* the reaction Hf(NH)F3* → HfF3* + NH* on Hf/N-terminated HfN(100): harmonic transition-state theory on rev-vdW-DF2 (remark: this method missed its lab check on barriers) log10 of the forward rate constant in s⁻¹ (200 °C) -11.3, log10 of the forward rate constant in s⁻¹ (300 °C) -6.9, log10 of the forward rate constant in s⁻¹ (400 °C) -3.8, log10 of the backward rate constant in s⁻¹ (300 °C, per site at unit coverages) 8.7
* the reaction SiH2Cl2* → SiH2Cl* + Cl* on Si-terminated tetragonal WSi2(112) precovered with 18.5 W per nm², 1.24 nm² cell: harmonic transition-state theory on r2SCAN+rVV10//rev-vdW-DF2 (remark: the same calculation in rev-vdW-DF2 missed its lab check on clean surfaces' barriers; the surface itself rearranges; an adsorbed state may be short-lived; it may split as it lands; the layer is metastable; only an estimate, as no saddle converged; further bonds break past the saddle) log10 of the forward rate constant in s⁻¹ (200 °C) 12.9, log10 of the forward rate constant in s⁻¹ (300 °C) 12.9, log10 of the forward rate constant in s⁻¹ (400 °C) 12.8
* Si2Cl6 decomposition (Si2Cl6* → 2 SiCl3*) on Si-terminated (111) C54-TiSi2 predosed with 8.8 CH3 per nm², 1.36 nm² cell: harmonic transition-state theory on r2SCAN+rVV10//rev-vdW-DF2 (remark: the same calculation in rev-vdW-DF2 missed its lab check on clean surfaces' barriers; the surface itself rearranges; the layer rearranges into a higher form than its reference, and a lower one may exist; may include a further rebuilding of the surface; only an estimate, as no saddle converged; may be too fast, as any rise to the separated fragments isn't counted) log10 of the forward rate constant in s⁻¹ (200 °C) -38.1, log10 of the forward rate constant in s⁻¹ (300 °C) -29.4, log10 of the forward rate constant in s⁻¹ (400 °C) -23.3, log10 of the reaction probability per collision from the gas (300 °C, if the layer doesn't block it) -42.8
* reaction cod* → cyclo[CH2CH2CHCHCH2CHCHCH]* + H* on Al/Cu-terminated η2-CuAl(001) (axes b < c < a), cod: 1,5-cyclooctadiene: harmonic transition-state theory on rev-vdW-DF2 (remark: this method missed its lab check on barriers) log10 of the forward rate constant in s⁻¹ (200 °C) 4.1, log10 of the forward rate constant in s⁻¹ (300 °C) 5.5, log10 of the forward rate constant in s⁻¹ (400 °C) 6.5, log10 of the backward rate constant in s⁻¹ (300 °C, per site at unit coverages) 6.8, log10 of the reaction probability per collision from the gas (300 °C) -0.7
* SiH2Cl2* → SiH2Cl* + Cl* over Si-terminated TaSi2(10-12) in the presence of 7.9 CH3 per nm², 1.53 nm² cell: harmonic transition-state theory on RPBE//rev-vdW-DF2 (remark: the surface itself rearranges; an adsorbed state may be short-lived; it may split as it lands; the layer has a lower arrangement that the search missed; the layer rearranges into a higher form than its reference, and a lower one may exist; the barrier may be far too high, as the top wasn't joined to the reactant; no saddle, as the path falls straight to the products; further bonds break past the saddle; the reactant is unbound in this method, so this means little) log10 of the forward rate constant in s⁻¹ (200 °C) -22.7, log10 of the forward rate constant in s⁻¹ (300 °C) -17.0, log10 of the forward rate constant in s⁻¹ (400 °C) -13.0
* CH3CHCHC* → CH2CHCHC* + H* on θ-CuAl2(101) (Al/Cu-terminated): harmonic transition-state theory on rev-vdW-DF2 (remark: this method missed its lab check on barriers) log10 of the forward rate constant in s⁻¹ (200 °C) 0.8, log10 of the forward rate constant in s⁻¹ (300 °C) 2.9, log10 of the forward rate constant in s⁻¹ (400 °C) 4.4
* the reaction O2* → 2 O* on Ru(0001) precovered with 1.3 hfac per nm², 1.59 nm² cell, hfac: hexafluoroacetylacetonate: harmonic transition-state theory on RPBE//rev-vdW-DF2 (remark: an adsorbed state may be short-lived; it may split as it lands; no saddle was found on the path) log10 of the forward rate constant in s⁻¹ (200 °C) 13.0, log10 of the forward rate constant in s⁻¹ (300 °C) 13.1, log10 of the forward rate constant in s⁻¹ (400 °C) 13.1
* the reaction SiH4* → SiH3* + H* on Si-terminated NbSi2(10-12) precovered with 13.7 Si per nm², 1.53 nm² cell: harmonic transition-state theory on RPBE//rev-vdW-DF2 (remark: the layer has a lower arrangement that the search missed; the reactant is unbound in this method, so this means little) log10 of the forward rate constant in s⁻¹ (200 °C) 3.2, log10 of the forward rate constant in s⁻¹ (300 °C) 4.6, log10 of the forward rate constant in s⁻¹ (400 °C) 5.5
* reaction Rh(CH2CHCHCH2)(Cp)* → Rh(Cp)* + CH2CHCHCH2* on Rh(211) precovered with 7.9 NH per nm², 1.78 nm² cell: harmonic transition-state theory on optB88-vdW//rev-vdW-DF2 (remark: the same calculation in rev-vdW-DF2 missed its lab check on clean surfaces' barriers; may be too fast, as any rise to the separated fragments isn't counted) log10 of the forward rate constant in s⁻¹ (200 °C) 6.2, log10 of the forward rate constant in s⁻¹ (300 °C) 7.2, log10 of the forward rate constant in s⁻¹ (400 °C) 7.9, log10 of the reaction probability per collision from the gas (300 °C, if the layer doesn't block it) -0.8
* reaction Al(acac)Cl* → Al(acac)* + Cl* on Al-terminated NiAl(100), acac: acetylacetonate: harmonic transition-state theory on optB88-vdW//rev-vdW-DF2 (remark: the same calculation in rev-vdW-DF2 missed its lab check on barriers; an earlier saddle may be higher) log10 of the forward rate constant in s⁻¹ (200 °C) 5.6, log10 of the forward rate constant in s⁻¹ (300 °C) 6.9, log10 of the forward rate constant in s⁻¹ (400 °C) 7.8, log10 of the backward rate constant in s⁻¹ (300 °C, per site at unit coverages) 11.5
* elementary step CH3OH* → CH2OH* + H* on Mo(321) precovered with 2.4 cyclopentadienyl groups per nm², 1.67 nm² cell: harmonic transition-state theory on rev-vdW-DF2 (remark: this method missed its lab check on clean surfaces' barriers; the layer has a lower arrangement that the search missed) log10 of the forward rate constant in s⁻¹ (200 °C) 5.7, log10 of the forward rate constant in s⁻¹ (300 °C) 6.8, log10 of the forward rate constant in s⁻¹ (400 °C) 7.6, log10 of the backward rate constant in s⁻¹ (300 °C, per site at unit coverages) 3.6
* reaction HCl* → Cl* + H* on Ni-terminated δ-Ni2Si(100) (axes b < a < c) precovered with 2.9 PF3 per nm², 1.05 nm² cell: harmonic transition-state theory on optB88-vdW//rev-vdW-DF2 (remark: the same calculation in rev-vdW-DF2 missed its lab check on clean surfaces' barriers) log10 of the forward rate constant in s⁻¹ (200 °C) 12.4, log10 of the forward rate constant in s⁻¹ (300 °C) 12.5, log10 of the forward rate constant in s⁻¹ (400 °C) 12.6, log10 of the backward rate constant in s⁻¹ (300 °C, per site at unit coverages) 4.2